DFT results

hydroxylated α-Al₂O₃ (0001) with a bridging OH density of 15.3 nm⁻², reaction O-H* + (O)2GaEt* → (O)3Ga* + C2H6 (later ligand exchange; following O-H* + GaEt3 → O-GaEt2* + C2H6 and then O-H* + O-GaEt2* → (O)2GaEt* + C2H6; the grafted Ga is bonded to two O and one OH of the surface), simulation cell of area 1.37 nm²
functional: r²SCAN+rVV10
saddle-point distance R(H···C) of the bond formed in the reaction: 1.41 Å
TS bond length of the scissile O-H bond: 1.28 Å
TS bond length of the scissile Ga-C bond: 2.19 Å
lower bound on the imaginary frequency of the transition state: 1385 cm-1

gaseous Y(NH2)(NEtMe)2, name: amidobis(ethylmethylamido)yttrium
functional: ωB97M-V without VV10//ωB97X-D3(BJ)
net dipole moment: 0.34 D

reaction Ni(dmap)2* → Ni(CH3N(CH3)CHCH(CH3)O)(dmap)* + H* on Ni/Si-terminated NiSi(111) precovered with 3.9 I per nm², 1.54 nm² cell, dmap: 1-dimethylamino-2-propoxide
functional: harmonic transition-state theory on r²SCAN+rVV10//rev-vdW-DF2
remark: the same calculation in rev-vdW-DF2 missed its lab check on clean surfaces' barriers; the barrier may be far too high, as the path may not begin at the reactant's lowest pose; the layer rearranges into a higher form than its reference, and a lower one may exist; may be too fast, as any rise to the separated fragments isn't counted
log₁₀ of the forward rate constant kf (s⁻¹) at 200 °C: -12.7
log₁₀ of the forward rate constant kf (s⁻¹) at 300 °C: -8.3
log₁₀ of the forward rate constant kf (s⁻¹) at 400 °C: -5.3

reaction Cu(acac)2(g) + 3 Al(C2H5)3(g) → CuAl(s) + 2 Al(C2H5)2(acac)(g) + 5 C2H4(g) + 5/2 H2(g), acac: acetylacetonate
functional: optB88-vdW//rev-vdW-DF2
remark: this method missed its lab check, putting depositions too far uphill
electronic energy of reaction: -1.30 eV
Gibbs free energy of reaction at 200 °C and 1 bar partial pressure of each gas: -5.07 eV
Gibbs free energy of reaction at 300 °C and 1 bar partial pressure of each gas: -5.72 eV
Gibbs free energy of reaction at 400 °C and 1 bar partial pressure of each gas: -6.37 eV

reaction NiCp(NO)* → Ni(Cp)* + NO* on Ni-terminated δ-Ni2Si(100) (axes b < a < c) precovered with 22.9 Ni per nm², A = 1.05 nm²
functional: harmonic transition-state theory on optB88-vdW//rev-vdW-DF2
remark: the same calculation in rev-vdW-DF2 missed its lab check on clean surfaces' barriers; the barrier may be too high, as the path starts above the reactants' lowest state; the program warned about an electronic state; only an estimate, as no saddle converged; may be too fast, as any rise to the separated fragments isn't counted
log₁₀ of the forward rate constant kf (s⁻¹) at 200 °C: 9.3
log₁₀ of the forward rate constant kf (s⁻¹) at 300 °C: 10.0
log₁₀ of the forward rate constant kf (s⁻¹) at 400 °C: 10.5
reactive sticking coefficient at 300 °C (log10): 0.0

amorphous In-Ga mixed oxide with a molar In-to-Ga ratio of 1:1, O atom (neighbours Ga at 1.86 Å (which has 4 O), In at 2.12 Å (5 O), In at 2.14 Å (5 O); 2.19 Å from the defect) at an O vacancy (charge +2; the missing O was bonded to 1 In and 2 Ga; nearest metals Ga at 1.8 Å, Ga at 2.3 Å, In at 2.5 Å, In at 3.1 Å and In at 3.4 Å), 1 eV line broadening, absolute energy scale set by the measured peak of ZnO
functional: r²SCAN with half a core hole
remark: not checked against measurements; a learned potential made the glass
O K-edge XAS peak cross-section (1st of 4 peaks): 1.01 Mb
O K-edge absorption cross section at the 2nd of 4 peaks: 1.11 Mb
photoabsorption cross-section σ at the 3rd of 4 O K-edge peaks: 0.48 Mb
maximum cross-section of the 4th of 4 peaks in the O K-edge absorption spectrum: 0.49 Mb

Si–N bond-breaking reaction between H₂F₃⁻ and a cluster mimicking silicon nitride (Si(NH₂)(OH)₂-NHSiH₃) under aqueous conditions, explicit solvation by 3 further H2O, 1 mol dm⁻³ etchant, by an associative mechanism
functional: ωB97M-V/C-PCM//B3LYP-D4
remark: this method missed its lab check
ΔG of the reactant complex vs. separated reactants (25 °C): 5.0 kJ/mol
ΔG of TS1 for Si-F bond formation at 25 °C with respect to the separate reactants: 23.4 kJ/mol
ΔG of the first intermediate (adduct) vs. separated reactants at 25 °C: -32.8 kJ/mol
Gibbs free energy of the second transition state (H transfer) relative to the separated reactants at 25 °C: 10.3 kJ/mol
free energy of intermediate 2 (an adduct) with respect to the isolated reactants at 25 °C: -20.1 kJ/mol
ΔG(TS3, Si–N cleavage) vs. separated reactants at 25 °C: 0.6 kJ/mol

amorphous mixed oxide of indium, gallium and zinc in the atomic proportions 10:1:1, H atom (of a hydroxyl; nearest O at 0.990 and 1.79 Å; its O has Zn at 2.00 Å (which has 5 O), In at 2.24 Å (6 O), In at 2.32 Å (6 O)) at interstitial H (charge +1; as a hydroxyl; nearest metals Zn at 2.5 Å, In at 2.8 Å, In at 2.9 Å, In at 3.0 Å and In at 3.0 Å)
functional: DFT (r2SCAN)
remark: such values missed their lab check, which had only other elements; a learned potential made the glass; the structure isn't a minimum in HSE06; includes a lasting rearrangement of the glass
²H quadrupole coupling C_Q (eQV_zz/h): 0.219 MHz
electric-field-gradient (EFG) asymmetry η: 0.04

amorphous In-Zn mixed oxide with a molar In-to-Zn ratio of 1:2, O atom (bonded to 4 Zn; 2.78 Å from the defect) at interstitial H (charge -1; as H on metal; nearest metals Zn at 1.6 Å, In at 1.9 Å, Zn at 2.1 Å, Zn at 2.6 Å and Zn at 3.2 Å)
functional: DFT (r2SCAN)
remark: such values missed their lab check; a learned potential made the glass; usually not the lowest form at this charge
NQCC C_Q for ¹⁷O: 1.86 MHz
electric-field-gradient (EFG) asymmetry η: 0.73

zinc-blende GaP in F-43m, Hf on Ga's site, charge 0, spin 1/2, about D2 symmetry, nucleus: P with 4 Ga at 2.35 to 2.36 Å, 5.97 Å from the atom with the most spin, mean of 4 alike
functional: PBEsol on HSE06 geometries
spin density integrated over the atom's Voronoi cell: 0.004 electrons

monoclinic gallia, Ca(Ga)–N(O), most stable configuration of each charge state
functional: hybrid DFT (HSE06)
remark: not checked against measurements
ΔV_rel (q = +3, EF = EV): 20.4 Å^3
relaxation volume for q = +3, EF at the CBM: 42.6 Å^3

amorphous mixed oxide of indium, gallium and zinc in the atomic proportions 5:1:6, O atom (bonded to 3 In and 1 Zn at 1.96 to 2.22 Å), melt-quench model no. 7, without defects
functional: r²SCAN with semicore states
remark: such values missed their lab check; a learned potential made the glass
NQCC C_Q for ¹⁷O: 3.50 MHz

tetragonal (P42/nmc) ZrO2 with Eu on 6.25% of the cation sites and compensating vacancies on 1.56% of the O sites, stress-free, one quasi-random Zr30Eu2O63 cell
functional: DFT-LDA
remark: not checked against measurements
average high-frequency dielectric constant ε∞: 5.53

S vacancy near the interface of amorphous SiO₂ on single-layer MoS₂, 1.5 Å into the monolayer MoS2 from interface 2, total charge +1, reaction: H in the S vacancy → the vacancy + H on a nearby anion
functional: r²SCAN+rVV10 + harmonic transition-state theory
remark: one path at one site in one model; may include a change elsewhere in the stack; only H's modes are counted; no tunnelling; not checked against measurements
forward H/D kinetic isotope effect at 125 °C: 0.9
forward H/D kinetic isotope effect at 400 °C: 1.1
kinetic isotope effect on the reverse rate constant, kH/kD, at 125 °C: 2.5
kinetic isotope effect on the reverse rate constant, kH/kD, at 400 °C: 1.8

Al3Hf in I4/mmm, free-standing 1.49 nm diameter [100] nanowire, D022 structure, 40 atoms per repeat, as Al30Hf10
functional: PBEsol on rescaled r²SCAN geometries
remark: partly reconstructed from the ideal cut; functionals differ widely on its moments
maximum atomic magnetic moment: 0.07 μ_B
lowest site magnetic moment (largest moment taken as positive): 0.00 μ_B
summed site magnetic moments Σm_i per 40-atom cell: 0.09 μ_B

amorphous In-Ga mixed oxide with a molar In-to-Ga ratio of 3:1, In atom (bonded to 6 O at 2.11 to 2.29 Å) (the lower in coupling of 2 such), melt-quench model no. 5, without defects
functional: LAK on r²SCAN geometries
remark: such values missed their lab check, which had only other elements; a learned potential made the glass
quadrupole coupling constant C_Q of ¹¹⁵In: 114 MHz

gaseous RhO2, name: rhodium dioxide
functional: r²SCAN-D4//ωB97X-D3(BJ)
adiabatic electron affinity: 2.53 eV

SiO₂ (amorphous, low density), one NO molecule, lowest-energy solute site in one amorphous cell, centred 3.11 Å from the nearest atom of the solute-free host, minimum solute–host separation r(N–O) = 2.94 Å
functional: r²SCAN on r²SCAN+rVV10 geometries
remark: not checked against measurements; the glass is a bond-switching model; the search can miss sites where the gas takes an electron or reacts
energy of solution from the gas phase (negative if energetically favourable): -0.13 eV

aqueous conversion of [TeO2(C2H4NO2)2(OH)]⁻ (distorted octahedral, singlet, ligand bound by 2 amine N and 1 carboxyl O) to [TeO(C2H4NO2)2(OH)3]⁻ (octahedral, singlet, ligand bound by 2 amine N), balanced by liquid water; ligand, in any protonation state: glycinate
functional: ωB97M-V/SMD//B3LYP-D4 with no outer waters
remark: not checked against measurements
standard Gibbs free energy change at 25 °C: 7.9 kJ/mol

aluminium nitride, Ti(Al)–Zn(Al), charge -1, spin 1/2, about Cs symmetry, nucleus: Al with 4 N at 1.87 to 1.91 Å, 3.19 Å from the atom with the most spin, mean of 2 alike
functional: hybrid DFT (HSE06)
remark: the isotropic part lacks core polarization
isotropic component of the aluminum-27 hyperfine interaction: 9.45 MHz
²⁷Al anisotropic hyperfine constant b (A∥ = a + 2b): 0.92 MHz

Al₂O₃ on InGaZnO₄ (both amorphous), Sn on Ga's site with added H (charge +2; 1.1 Å into the amorphous InGaZnO4 from the interface; nearest its centre are O at 0.9 Å, H at 1.2 Å and Sn at 1.2 Å) in a stack
functional: PBEsol on HSE06 geometries
remark: atoms' shifts narrowly missed their lab check; one small model of the interface; includes a wider rearrangement of the stack
defect-induced Ga 2p core-level binding-energy shift without final-state effects, for an individual atom 3.5 Å from the defect centre: -0.03 eV
defect-induced Ga 2p core-level binding-energy shift without final-state effects, for an individual atom 3.6 Å from the defect centre: 0.52 eV
defect-induced Ga 2p core-level binding-energy shift without final-state effects, for an individual atom 3.8 Å from the defect centre: 0.22 eV
defect-induced O 1s core-level binding-energy shift without final-state effects, for an individual atom 4.1 Å from the defect centre: 0.10 eV
defect-induced O 1s core-level binding-energy shift without final-state effects, for an individual atom 4.3 Å from the defect centre: 0.25 eV

O interstitial in amorphous In-Ga-Zn-O (In:Ga:Zn = 1:3:2), site whose relaxed q = 0 state is a peroxy group, bonds in Å: first O to Ga 1.88 and Zn 2.05, second O to Zn 2.13 and In 2.21
functional: DD-PBE0
remark: a learned potential made the glass; not checked against measurements, and a related check on crystals missed; one site in one model; includes a lasting rearrangement of the glass
(0/-2) thermodynamic transition level below the conduction band edge: 1.59 eV
(0/-2) thermodynamic transition level above the valence band edge: 2.37 eV

elemental silicon, Al(Si)–Pt(Si), most stable configuration of each charge state
functional: hybrid DFT (HSE06)
remark: the spin is unsure
(0/-1) thermodynamic transition level above the valence band edge: 0.64 eV
∂(ε(0/-1) − E_VBM)/∂P: -8 meV/GPa
pressure coefficient of the (0/-1) transition level relative to the conduction band, as depth below the CBM: -10 meV/GPa

gas-phase conversion of Ti(NH₂)₂F₂ to Ti(NH₂)₃F via protonolysis by NH₃ with release of HF
functional: PW6B95-D3(BJ)//ωB97X-D3(BJ)
remark: the same calculation in ωB97M-V missed its lab check on transition metals' reaction enthalpies
heat of reaction ΔH at 298 K: 104.9 kJ/mol